crystal & space group & theory & remark & result \\
\hline
W3Cr2O12 & No. 148 & DFT-HSE06 & - & theoretical band gap Eg 4.73 eV \\
RuSnSe & No. 14 & DFT-r2SCAN & - & principal EFG component Vzz at the Se site 4.02 ×10²¹ V/m²; (Vxx − Vyy)/Vzz at the Se site 0.94 \\
NpPaZn2O8 & No. 12 & DFT-HSE06 & - & theoretical band gap Eg 2.47 eV \\
Hf2TaTe6 & C2/m & r2SCAN+rVV10 & - & absorption cross section per unit volume of a small sphere in water from 400 to 700 nm 18 μm²/μm³; absorption cross section per unit volume of a small sphere in water from 700 to 1350 nm 7.2 μm²/μm³ \\
CsDyS2 & R-3m & DFT-HSE06 & 4f levels left out & theoretical band gap Eg 2.99 eV \\
AmRa2F8 & No. 12 & DFT-HSE06 & - & theoretical minimum direct band gap 3.49 eV \\
Gd2HfN3 & P-3m1 & DFT-r2SCAN & - & DOS at EF 0.18 per eV per atom \\
LaCl2F & No. 15 & DFT-r2SCAN & - & ΔE(VB1–VB2) 0.04 eV \\
CaCrC2O6 & No. 2 & r2SCAN+U shifted to the HSE06 gap & - & refractive index at 589 nm approximately along c* 1.58; refractive index at 589 nm in a direction 30° from the a axis 1.76; refractive index for 589 nm light polarised at an angle of 5° to the b-axis 1.79 \\
C2H12BI3N2 & No. 11 & r2SCAN+rVV10 & - & average electron effective mass 0.21 m₀ \\
C12H18CuN4O4 & No. 4 & r2SCAN+rVV10 & - & energy above hull (E_hull) 167 meV/atom; cohesive energy 4.64 eV/atom; mass density 1.75 g/cm^3 \\
Ir4Fe5 & No. 139 & DFT-r2SCAN & - & logarithmic derivative of the magnetic moment with respect to volume 0.77; hydrostatic bulk modulus 228 GPa \\
Rb2SrHgCl6 & P21/c & r2SCAN+rVV10 & - & mean atomic volume 30.3 Å^3/atom \\
C12H8CuN10 & No. 14 & r2SCAN+rVV10 & - & mean atomic volume 10.9 Å^3/atom \\
Ga6RuGd2 & No. 225 & DFT-r2SCAN & - & size of the Ga NMR quadrupolar coupling CQ 10.8 MHz; highest Ga NQR frequency 5.40 MHz \\
RbBBr3 & No. 58 & r2SCAN + SOC & - & band gap Eg including spin-orbit coupling (r2SCAN) 4.49 eV \\